DFT results

1. Cd2Ga2O5 in P-3m1: rev-vdW-DF2 theoretical Eg (direct) 0.859 eV
2. wurtzite Si₀.₅Ge₀.₅ in P6₃mc: GW (G0W0 from PBE) theoretical Eg (direct) 1.095 eV
3. ordered Mg₀.₅Cd₀.₂₅Zn₀.₂₅O in Pm, biaxially strained by +1.6% in the (001) plane, cell otherwise fixed: HSE06@PBE theoretical Eg (direct) 2.706 eV
4. GeO₄Ti in Cmmm, lattice fixed to that of GeSiO₄: GW (G0W0 from PBE) theoretical Eg (direct) 3.421 eV
5. ordered In₀.₅Ga₀.₅S₀.₂₅Se₀.₇₅ in P3m1, (0001) biaxial strain, ε = -3%: DFT-HSE06 theoretical Eg (direct) 2.006 eV
6. SnO in Pmn21, +2.4% biaxial strain in the (010) plane, other dimensions held: SCAN theoretical Eg (direct) 2.569 eV; vs measured: unstrained SnO (P4/nmm): smallest direct gap = 2.5 eV
7. alpha-potassium carbonate in P6₃/mmc, +3% uniaxial strain parallel to [0001]: DFT-r2SCAN theoretical Eg (direct) 3.960 eV
8. NaScHf2O6 in Pmm2: DFT-r2SCAN theoretical Eg (direct) 3.926 eV